First-principles data

HISS predicts that As replacing O in beta-Ga2O3 (3-fold Ga-coordinated O site, mean distance 1.87 Å, total magnetic moment 0 μB for q = +1 and 1 μB for q = 0, metastable configuration for q = 0) (remark: one charge is never the lowest (negative U)) has a mass-weighted displacement ΔQ between the charge states (+1/0) of 3.60 amu^½ Å and a largest displacement of an atom between the charge states (+1/0) of 0.48 Å.
DD-r2SCAN gives S replacing O in baddeleyite-type HfO2 (3-fold Hf-coordinated O site, mean distance 2.08 Å, total magnetic moment 0 μB for q = +8 and 1 μB for q = +7) (remark: it has rearranged away from the named sites; the same atoms are lower as another defect; one charge is never the lowest (negative U); an unsure charge correction) a mass-weighted displacement ΔQ between the charge states (+8/+7) of 5.86 amu^½ Å and a largest displacement of an atom between the charge states (+8/+7) of 0.68 Å.
HISS predicts that Bi on Si's site in α-quartz SiO2 (P3221) (net spin 0 μB at charge +1 and 1 μB at charge 0) has a mass-weighted displacement ΔQ between the charge states (+1/0) of 5.65 amu^½ Å and a largest displacement of an atom between the charge states (+1/0) of 0.59 Å.
HSE06 gives Al replacing Si in zircon-type HfSiO4 (μ_tot(q = +1) = 2 μB, μ_tot(q = 0) = 1 μB) (remark: the same atoms are lower as another defect) a mass-weighted displacement ΔQ between the charge states (+1/0) of 2.80 amu^½ Å and a largest displacement of an atom between the charge states (+1/0) of 0.17 Å.
DD-r2SCAN predicts that Ir replacing Al in corundum (Al2O3) (μ_tot(q = +1) = 1 μB, μ_tot(q = 0) = 0 μB) has a mass-weighted displacement ΔQ between the charge states (+1/0) of 0.90 amu^½ Å and a largest displacement of an atom between the charge states (+1/0) of 0.07 Å.
HSE06 gives N on Si's site in β-Si3N4 (P63/m) (net spin 0 μB at charge +1 and 1 μB at charge 0) a mass-weighted displacement ΔQ between the charge states (+1/0) of 3.17 amu^½ Å and a largest displacement of an atom between the charge states (+1/0) of 0.42 Å.
DD-r2SCAN gives Pt on Ga's site in CuAu-I ordered InGaAs2 (P-4m2) (net spin 1 μB at charge 0 and 0 μB at charge -1) a mass-weighted displacement ΔQ between the charge states (0/-1) of 3.83 amu^½ Å and a largest displacement of an atom between the charge states (0/-1) of 0.18 Å.
HISS gives C at an interstitial site adjacent to substitutional Ga in c-Si (overall spin moment 1 μB when the defect charge is 0, 0 μB when it is -1, metastable arrangement when it is 0) a mass-weighted displacement ΔQ between the charge states (0/-1) of 1.16 amu^½ Å and a largest displacement of an atom between the charge states (0/-1) of 0.13 Å.
DD-r2SCAN predicts that Ir on Si's site in 4H-SiC (P63mc) (on the hexagonal site of Si, net spin 2 μB at charge -1 and 3 μB at charge -2) has a mass-weighted displacement ΔQ between the charge states (-1/-2) of 0.59 amu^½ Å and a largest displacement of an atom between the charge states (-1/-2) of 0.06 Å.
DD-r2SCAN predicts that a vacancy of Ga in zinc-blende GaAs (F-43m) (net spin 2 μB at charge -1 and 1 μB at charge -2) has a mass-weighted displacement ΔQ between the charge states (-1/-2) of 2.95 amu^½ Å and a largest displacement of an atom between the charge states (-1/-2) of 0.12 Å.
HSE06 predicts that an O vacancy near the interface of SiO2 on the polar faces of GaN (depth 2.7 Å in a-SiO2 from interface 2 with the N face (000-1) of GaN, site with 2 Si neighbours) (remark: one site in one model; one charge is only metastable; not converged with the cell's size; this method missed its lab check; includes rebonding) has a mass-weighted displacement ΔQ between the charge states (+2/0) of 14.7 amu^½ Å.
HISS predicts that Zn on La's site in hexagonal La2O3 (P-3m1) (net spin 1 μB at charge -2 and 0 μB at charge -3) (remark: one charge is never the lowest (negative U)) has a mass-weighted displacement ΔQ between the charge states (-2/-3) of 5.06 amu^½ Å and a largest displacement of an atom between the charge states (-2/-3) of 0.47 Å.
HSE06 predicts that H_i near the SiO2/Si-strained Si0.75Ge0.25(001) interface (0.9 Å deep in Si0.75Ge0.25 from interface 2, bonded to 2 Si in the +1 charge state and to 1 Si in the -1 state) (remark: one site in one model; this method missed its lab check; includes rebonding) has a mass-weighted displacement ΔQ between the charge states (+1/-1) of 6.1 amu^½ Å.
HISS gives the B vacancy in cubic BAs (μ_tot(q = -1) = 2 μB, μ_tot(q = -2) = 1 μB) (remark: the spin is unsure) a mass-weighted displacement ΔQ between the charge states (-1/-2) of 2.11 amu^½ Å and a largest displacement of an atom between the charge states (-1/-2) of 0.11 Å.
r²SCAN predicts that substitutional Fe in Ge-I (overall spin moment 2 μB when the defect charge is 0, 3 μB when it is -1, metastable arrangement when it is -1) (remark: the spin is unsure; may be a broken-symmetry spin state; a lower electronic state was found; depends on the cell's size) has a mass-weighted displacement ΔQ between the charge states (0/-1) of 2.85 amu^½ Å and a largest displacement of an atom between the charge states (0/-1) of 0.09 Å.
HSE06 predicts that C at an interstitial site in wurtzite AlN (P63mc, no. 186) (overall spin moment 0 μB when the defect charge is +2, 1 μB when it is +1, metastable arrangement when it is +2) has a mass-weighted displacement ΔQ between the charge states (+2/+1) of 3.56 amu^½ Å and a largest displacement of an atom between the charge states (+2/+1) of 0.58 Å.
HISS predicts that the O vacancy adjacent to a Ga-on-Zn antisite defect in monoclinic InGaZnO4 (P2/m, no. 10) (ordered-cation cell, O site, neighbours 2 Ga + 2 Zn, d_avg = 1.99 Å, M = 1 μB (q = +2), M = 0 μB (q = +1), metastable at q = +2) (remark: one charge is never the lowest (negative U); the pair isn't bound at some charges) has a mass-weighted displacement ΔQ between the charge states (+2/+1) of 5.14 amu^½ Å and a largest displacement of an atom between the charge states (+2/+1) of 0.31 Å.
HISS predicts that Rh on Zr's site in monoclinic ZrO2 (P21/c) (net spin 2 μB at charge +1 and 1 μB at charge 0) has a mass-weighted displacement ΔQ between the charge states (+1/0) of 2.47 amu^½ Å and a largest displacement of an atom between the charge states (+1/0) of 0.24 Å.